Crystal & Space group & Theory & Result \\
\hline
monoclinic At2Br3Cl3Fr3I & Cm & GGA-PBEsol & incompressibility 11 GPa \\
orthorhombic Cu5W & Cmmm & r²SCAN & ΔHf 0.3 eV atom⁻¹ \\